Computed values

InCl [Cmcm] by HSE06 with spin–orbit coupling -> 900 K conductivity-to-relaxation-time ratio (undoped) 0.0015 ×10¹⁸ per Ω m s
ZnGa2SiAs4 [I-42m] by r²SCAN with spin–orbit coupling -> 600 K conductivity-to-relaxation-time ratio (undoped) 4.2e-05 ×10¹⁸ per Ω m s, 900 K conductivity-to-relaxation-time ratio (undoped) 0.0043 ×10¹⁸ per Ω m s
InSbSe3 [Cmc2_1] by HSE06 with spin–orbit coupling -> σaa/τ at zero doping and T = 300 K 1.8e-05 ×10¹⁸ per Ω m s, σaa/τ at zero doping and T = 600 K 0.017 ×10¹⁸ per Ω m s, σaa/τ at zero doping and T = 900 K 0.25 ×10¹⁸ per Ω m s, undoped conductivity σ along lattice vector b divided by scattering time τ at 300 K 8.4e-06 ×10¹⁸ per Ω m s, undoped conductivity σ along lattice vector b divided by scattering time τ at 600 K 0.0061 ×10¹⁸ per Ω m s, undoped conductivity σ along lattice vector b divided by scattering time τ at 900 K 0.070 ×10¹⁸ per Ω m s
ZnSnAsP [I212121] by r²SCAN with spin–orbit coupling (remark: The undoped crystal's own electrons and holes change the coefficient by 10 μV/K or more up to 10¹⁸ per cm³ at 900 K, and the second set's often at heavier doping and lower temperature too. Those values hang on the gap, and on giving electrons and holes the same relaxation time. r2SCAN usually makes a gap too narrow. HSE06 gives these bands a gap of 1.13 eV) -> σaa/τ at zero doping and T = 600 K 0.0033 ×10¹⁸ per Ω m s, σaa/τ at zero doping and T = 900 K 0.061 ×10¹⁸ per Ω m s, undoped conductivity σ along lattice vector b divided by scattering time τ at 600 K 0.0033 ×10¹⁸ per Ω m s, undoped conductivity σ along lattice vector b divided by scattering time τ at 900 K 0.061 ×10¹⁸ per Ω m s, relaxation-time-normalized electrical conductivity of the undoped crystal parallel to the c axis at 600 K 0.0031 ×10¹⁸ per Ω m s, relaxation-time-normalized electrical conductivity of the undoped crystal parallel to the c axis at 900 K 0.056 ×10¹⁸ per Ω m s